[r2SCAN with a full core hole] amorphous InGaZnO4 (cooled at 270 K/ps), O atom (of those within 4 Å) whose 1s level changes most at an O vacancy (charge +2) (remark: such values missed their lab check; a learned potential made the glass; some sites aren't minima in HSE06; some sites include a lasting rearrangement of the glass): centroid of the O K-edge X-ray absorption spectrum from 528 to 548 eV, broadened by 1 eV, aligned to the experimental peak of ZnO and averaged over the 4 O sites coordinated by 2 In and 1 Ga = 538.45 eV, centroid of the O K-edge X-ray absorption spectrum from 528 to 548 eV, broadened by 1 eV, aligned to the experimental peak of ZnO and averaged over the 3 O sites coordinated by 2 In and 2 Zn = 538.42 eV, centroid of the O K-edge X-ray absorption spectrum from 528 to 548 eV, broadened by 1 eV, aligned to the experimental peak of ZnO and averaged over the 6 O sites coordinated by 1 In and 2 Ga = 538.50 eV, O K-edge XAS centroid (528–548 eV, 1 eV broadening, calibrated to the measured ZnO peak, averaged over the 5 O sites bonded to 1 In, 1 Ga and 2 Zn) = 538.49 eV, O K-edge XANES onset energy shift with respect to the same atom in the defect-free host, 34-site average = -0.09 eV, ΔE_onset (O K-edge XAS, same atom with defect minus without, min over 34 sites) = -1.40 eV